[DFT-r2SCAN] V10Cd3C5 (vanadium cadmium carbide) (P-3m1): net magnetic moment = 0.00 μB/atom
[DFT-r2SCAN] Y7CaSi8Te24 (R3): net magnetic moment = 0.00 μB/atom
[DFT-HSE06] Ni6Al2O9 (nickel aluminum oxide) (P-31m): net magnetic moment = 0.00 μB/atom
[r2SCAN+rVV10] Gd(C2H3O2)2(HCO2)·2H2O (P21/m) (remark: the magnetic order is undecided): net magnetic moment = 0.28 μB/atom
[r2SCANh] Cu16Si7As2Se23 (P1): net magnetic moment = 0.00 μB/atom
[DFT-PBEsol] intermetallic PtCuAl2 (Fm-3m): net magnetic moment = 0.00 μB/atom
[DFT-HSE06] NbAl3Ca3Si2O14 (P321): net magnetic moment = 0.00 μB/atom
[r2SCAN+rVV10] Na3SbBr6 (P2_1/c): net magnetic moment = 0.00 μB/atom
[DFT-r2SCAN] Pt2Nb14N13 (platinum niobium nitride) (R-3m): net magnetic moment = 0.00 μB/atom
[r2SCAN+D4] W2MoS6 (tungsten molybdenum sulfide) (Cmcm): net magnetic moment = 0.00 μB/atom
[DFT-r2SCAN] TlSr2MoReTcO12 (C2/c): net magnetic moment = 0.00 μB/atom
[r2SCAN+U] VBO4 (P-43n): net magnetic moment = 0.00 μB/atom
[DFT-r2SCAN] intermetallic VAl (P4/mmm): net magnetic moment = 0.00 μB/atom
[r2SCAN+rVV10] RbCa2Cl5 (rubidium calcium chloride) (C2/m): net magnetic moment = 0.00 μB/atom
[DFT-r2SCAN] Cs2ZnTe2 (cesium zinc telluride) (Ibam): net magnetic moment = 0.00 μB/atom
[r2SCAN+U] nickel(II) iodate (Ni(IO3)2) (P3): net magnetic moment = 0.00 μB/atom
[DFT-r2SCAN] Li4WO5 (lithium tungsten oxide) (C2/c): net magnetic moment = 0.00 μB/atom
[DFT-r2SCAN] ZrFeSi (Pnma): net magnetic moment = 0.67 μB/atom
[r2SCAN+rVV10] Cd5HgTe2Se4 (C2): net magnetic moment = 0.00 μB/atom
[DFT-HSE06] Y3KH4F6 (Fm-3m): net magnetic moment = 0.00 μB/atom
[r2SCAN+D4] ZrNbTe4 (zirconium niobium telluride) (Cmcm): net magnetic moment = 0.00 μB/atom
[DFT-HSE06] Zn16PdHf15O48 (R3): net magnetic moment = 0.00 μB/atom
[DFT-r2SCAN] Pt5GeSb (P4/mmm): net magnetic moment = 0.00 μB/atom
[DFT-r2SCAN] MgFeAl2Cr2O8 (Imm2): net magnetic moment = 0.00 μB/atom